When nickel selenate (Cmcm) (temperature: 300, mass of: Se, mass: 32.1) is calculated with Boltzmann equation in r2SCAN+U, with Se's mass set to 32.1 (remark: without scattering by spins), the b-axis κL at 300 K (r2SCAN+U, phonon BTE, one element's mass altered) is 9.96 W/m·K and the r²SCAN+U Boltzmann transport lattice thermal conductivity κ_lat along c at 300 K with one element assigned a different mass is 9.22 W/m·K.
We ran Boltzmann equation in r2SCAN+U, with Ga's mass set to 180.9 on GaFeMnO4 (Imma) (temperature: 300, mass of: Ga, mass: 180.9) (remark: without scattering by spins) and found that its b-axis κL at 300 K (r2SCAN+U, phonon BTE, one element's mass altered) is 11.40 W/m·K and its r²SCAN+U Boltzmann transport lattice thermal conductivity κ_lat along c at 300 K with one element assigned a different mass is 12.17 W/m·K.
When Cr2PbSeO8 (Cmmm) (temperature: 300, mass of: Se, mass: 127.6) is calculated with Boltzmann equation in r2SCAN+U, with Se's mass set to 127.6 (remark: without scattering by spins), the b-axis κL at 300 K (r2SCAN+U, phonon BTE, one element's mass altered) is 12.45 W/m·K and the r²SCAN+U Boltzmann transport lattice thermal conductivity κ_lat along c at 300 K with one element assigned a different mass is 18.62 W/m·K.
We ran Boltzmann equation in r2SCAN+U+rVV10, with I's mass set to 79.9 on molybdenum triiodide (P6_3/mcm) (temperature: 300, mass of: I, mass: 79.9) (remark: without scattering by spins) and found that its b-axis κL at 300 K (r2SCAN+U, phonon BTE, one element's mass altered) is 0.58 W/m·K and its r²SCAN+U Boltzmann transport lattice thermal conductivity κ_lat along c at 300 K with one element assigned a different mass is 7.52 W/m·K.
We ran Boltzmann equation in r2SCAN+U, with Eu's mass set to 87.6 on EuCu3O4 (Pm-3n) (temperature: 300, mass of: Eu, mass: 87.6) (remark: without scattering by electrons or spins; metallic, and in good metals electrons carry most of the heat; the lattice part leaves out scattering by electrons, so may be too high) and found that its b-axis κL at 300 K (r2SCAN+U, phonon BTE, one element's mass altered) is 6.07 W/m·K and its r²SCAN+U Boltzmann transport lattice thermal conductivity κ_lat along c at 300 K with one element assigned a different mass is 6.07 W/m·K.
When CrDy3O6 (R-3) (temperature: 300, grain: 50, mass of: Dy, mass: 40.0) is calculated with Boltzmann equation in r2SCAN+U, with Dy's mass set to 40 (remark: without scattering by spins), the b-axis κL at 300 K (r2SCAN+U, phonon BTE, one element's mass altered) is 17.51 W/m·K, the r²SCAN+U Boltzmann transport lattice thermal conductivity κ_lat along c at 300 K with one element assigned a different mass is 15.14 W/m·K and the mean LTC at 300 K and 50 nm grain size from BTE calculations in r2SCAN with a Hubbard U correction after changing one element's atomic mass is 7.86 W/m·K.
When VMg4O5 (I4/m) (temperature: 300, grain: 50, mass of: V, mass: 24.3) is calculated with Boltzmann equation in r2SCAN+U, with V's mass set to 24.3 (remark: without scattering by spins), the b-axis κL at 300 K (r2SCAN+U, phonon BTE, one element's mass altered) is 39.18 W/m·K, the r²SCAN+U Boltzmann transport lattice thermal conductivity κ_lat along c at 300 K with one element assigned a different mass is 37.88 W/m·K and the mean LTC at 300 K and 50 nm grain size from BTE calculations in r2SCAN with a Hubbard U correction after changing one element's atomic mass is 18.09 W/m·K.
We ran Boltzmann equation in r2SCAN+U, with W's mass set to 52 on inverse trirutile Cr2WO6 (P42/mnm) (temperature: 300, mass of: W, mass: 52.0) (remark: without scattering by spins) and found that its b-axis κL at 300 K (r2SCAN+U, phonon BTE, one element's mass altered) is 33.50 W/m·K and its r²SCAN+U Boltzmann transport lattice thermal conductivity κ_lat along c at 300 K with one element assigned a different mass is 39.31 W/m·K.
We ran Boltzmann equation in r2SCAN+U, with Bi's mass set to 54.5 on Bi2NiO6 (P42/mnm) (temperature: 300, grain: 20, mass of: Bi, mass: 54.5) (remark: without scattering by spins) and found that its b-axis κL at 300 K (r2SCAN+U, phonon BTE, one element's mass altered) is 12.65 W/m·K, its r²SCAN+U Boltzmann transport lattice thermal conductivity κ_lat along c at 300 K with one element assigned a different mass is 15.49 W/m·K and its mean LTC at 300 K and 20 nm grain size from BTE calculations in r2SCAN with a Hubbard U correction after changing one element's atomic mass is 5.94 W/m·K.
When NiTiTeO6 (P42nm) (temperature: 300, mass of: Te, mass: 53.0) is calculated with Boltzmann equation in r2SCAN+U, with Te's mass set to 53 (remark: without scattering by spins), the b-axis κL at 300 K (r2SCAN+U, phonon BTE, one element's mass altered) is 17.22 W/m·K and the r²SCAN+U Boltzmann transport lattice thermal conductivity κ_lat along c at 300 K with one element assigned a different mass is 18.61 W/m·K.
We ran Boltzmann equation in r2SCAN+U, with Er's mass set to 88.9 on CrErTeO6 (P-31c) (temperature: 300, mass of: Er, mass: 88.9) (remark: without scattering by spins) and found that its b-axis κL at 300 K (r2SCAN+U, phonon BTE, one element's mass altered) is 14.82 W/m·K and its r²SCAN+U Boltzmann transport lattice thermal conductivity κ_lat along c at 300 K with one element assigned a different mass is 10.25 W/m·K.
We ran Boltzmann equation in r2SCAN+U, with Te's mass set to 61 on CrGaTeO6 (P4_2nm) (temperature: 300, mass of: Te, mass: 61.0) (remark: without scattering by spins) and found that its b-axis κL at 300 K (r2SCAN+U, phonon BTE, one element's mass altered) is 25.57 W/m·K and its r²SCAN+U Boltzmann transport lattice thermal conductivity κ_lat along c at 300 K with one element assigned a different mass is 30.56 W/m·K.